Computed values

Q: What does r2SCAN give for Ca6Sn2Ge (space group No. 189)?
A: The average Ca vibrational frequency ωav is 146 cm-1, the average Sn vibrational frequency ωav is 90 cm-1 and the average Ge vibrational frequency ωav is 115 cm-1.

Task: estimate the r2SCAN result for Mg6SiO8 (space group No. 225).
Answer: average Mg vibrational frequency ωav 355 cm-1, average Si vibrational frequency ωav 497 cm-1 and average O vibrational frequency ωav 491 cm-1

Task: estimate the r2SCAN result for Nd4Cu2O7 (space group C2/m).
Answer: average Nd vibrational frequency ωav 142 cm-1, average Cu vibrational frequency ωav 164 cm-1 and average O vibrational frequency ωav 382 cm-1

Task: estimate the r2SCAN+rVV10 result for Cs2NaBi (space group No. 194).
Answer: average Cs vibrational frequency ωav 52 cm-1, average Na vibrational frequency ωav 118 cm-1 and average Bi vibrational frequency ωav 52 cm-1

Task: estimate the r2SCAN+U result for Ba2YFeO6 (space group No. 225).
Answer: average Ba vibrational frequency ωav 107 cm-1, average Y vibrational frequency ωav 199 cm-1, average Fe vibrational frequency ωav 332 cm-1 and average O vibrational frequency ωav 371 cm-1

Task: estimate the r2SCAN result for SbO(PO4) (space group C2/c).
Answer: average Sb vibrational frequency ωav 242 cm-1, average P vibrational frequency ωav 653 cm-1 and average O vibrational frequency ωav 519 cm-1

Task: estimate the r2SCAN result for half-Heusler YNiSb.
Answer: average Y vibrational frequency ωav 162 cm-1, average Ni vibrational frequency ωav 155 cm-1 and average Sb vibrational frequency ωav 135 cm-1

Q: What does r2SCAN give for Ni3MnS4 (space group P-43m)?
A: The average Ni vibrational frequency ωav is 181 cm-1, the average Mn vibrational frequency ωav is 290 cm-1 and the average S vibrational frequency ωav is 280 cm-1.

Task: estimate the r2SCAN+rVV10 result for LiCSO3F3 (space group No. 14).
Answer: average Li vibrational frequency ωav 411 cm-1, average C vibrational frequency ωav 968 cm-1, average S vibrational frequency ωav 677 cm-1, average O vibrational frequency ωav 497 cm-1 and average F vibrational frequency ωav 379 cm-1

Q: What does r2SCAN give for HfTiO4 (space group No. 1)?
A: The average Hf vibrational frequency ωav is 152 cm-1, the average Ti vibrational frequency ωav is 311 cm-1 and the average O vibrational frequency ωav is 446 cm-1.

Task: estimate the r2SCAN result for BaCu2SiSeS3 (space group No. 1).
Answer: average Ba vibrational frequency ωav 81 cm-1, average Cu vibrational frequency ωav 111 cm-1, average Si vibrational frequency ωav 378 cm-1, average Se vibrational frequency ωav 145 cm-1 and average S vibrational frequency ωav 253 cm-1

Q: What does r2SCAN+U give for Co3MnO8 (space group No. 186)?
A: The average Co vibrational frequency ωav is 353 cm-1, the average Mn vibrational frequency ωav is 318 cm-1 and the average O vibrational frequency ωav is 508 cm-1.